DFT-HSE06 gives TiSn<sub>3</sub>S<sub>3</sub>Se<sub>5</sub> (No. 156) a calculated band-gap energy of 0.9 eV.